First-principles data

formula	space group	case	theory	remark	distance between the Mo-S neighbours that the load stretches most (at 15.3% tensile strain) [Å]	distance between the Mo-S neighbours that the load stretches most (at 15.6% tensile strain) [Å]	distance between the Mo-S neighbours that the load stretches most (at 15.9% tensile strain) [Å]	distance between the Mo-S neighbours that the load stretches most (at 16.2% tensile strain) [Å]	distance between the Mo-S neighbours that the load stretches most (at 16.9% tensile strain) [Å]	distance between the Mo-S neighbours that the load stretches most (at 17.5% tensile strain) [Å]
molybdenum disulphide	P6$_3$/mmc	2H polytype, in tension along [2-1-10], other stresses relaxed	r2SCAN+rVV10	the structure may change to another form before the highest stress	2.493	2.495	2.496	2.499	2.501	2.503